Computed values

According to rev-vdW-DF2, CH₃NCH adsorbed on the Al-terminated (110) surface of γ-TiAl has a longest carbon-nitrogen bond length in the adsorbate of 1.47 Å.
According to rev-vdW-DF2, Cu(dmap) adsorbed on Al-terminated θ-CuAl2(001) (dmap: 1-dimethylamino-2-propoxide) has a longest carbon-nitrogen bond length in the adsorbate of 1.49 Å.
According to rev-vdW-DF2, Ir(Me-amd)(CO)2 adsorbed on Si-terminated IrSi(011) (axes b < a < c) (Me-amd: N,N'-dimethylacetamidinate) has a longest carbon-nitrogen bond length in the adsorbate of 1.47 Å, a d(C–C) in the adsorbate of 1.50 Å, a d_Ir–N of the adsorbed species of 2.17 Å, a longest iridium-carbon bond length in the adsorbate of 1.98 Å and a longest carbon-oxygen bond length in the adsorbate of 1.27 Å.
At the rev-vdW-DF2 level, Mo((CH3)3CN)2(N(CH3)2)2 adsorbed on Mo(111) (remark: some starts fell apart, so it may be short-lived) shows a longest carbon-nitrogen bond length in the adsorbate of 1.51 Å.
According to rev-vdW-DF2, Al(iPr-amd)Cl adsorbed on Al/Ni-terminated NiAl(110) (iPr-amd: N,N'-diisopropylacetamidinate) has a longest carbon-nitrogen bond length in the adsorbate of 1.46 Å and a d_Al–Cl of the adsorbed species of 2.27 Å.
At the rev-vdW-DF2 level, Co(CH3CH(CH2)NC(CH3)NCH(CH3)CH3) adsorbed on Co(0001) shows a longest carbon-nitrogen bond length in the adsorbate of 1.51 Å and a d_Co–N of the adsorbed species of 1.93 Å.
At the rev-vdW-DF2 level, Al(iPr-amd)(C2H5) adsorbed on Al/Co-terminated CoAl(110) (iPr-amd: N,N'-diisopropylacetamidinate) shows a longest carbon-nitrogen bond length in the adsorbate of 1.49 Å.
At the rev-vdW-DF2 level, W(CH3NCH2)(N(CH3)2) adsorbed on W(110) shows a longest carbon-nitrogen bond length in the adsorbate of 1.48 Å.
According to rev-vdW-DF2, Ni(dmap) adsorbed on Ni/Si-terminated NiSi(111) (dmap: 1-dimethylamino-2-propoxide) has a longest carbon-nitrogen bond length in the adsorbate of 1.50 Å.
According to rev-vdW-DF2, Ni(dmap) adsorbed on Si-terminated NiSi2(111) (dmap: 1-dimethylamino-2-propoxide) has a longest carbon-nitrogen bond length in the adsorbate of 1.49 Å.
At the rev-vdW-DF2 level, Ta(N(CH3)2)5(NH) adsorbed on N-terminated ε-TaN(10-11) shows a longest carbon-nitrogen bond length in the adsorbate of 1.47 Å and a d_C–H of the adsorbed species of 1.16 Å.
According to rev-vdW-DF2, Co(CH3CH(CH3)NCHCNCH(CH3)CH3)(iPr-dad) adsorbed on Si-terminated CoSi2(111) (iPr-dad: 1,4-diisopropyl-1,4-diazabutadiene) (remark: close to its periodic image, so may depend on the cell's size) has a longest carbon-nitrogen bond length in the adsorbate of 1.50 Å, a longest cobalt-carbon bond length in the adsorbate of 2.09 Å and a d_Co–N of the adsorbed species of 2.05 Å.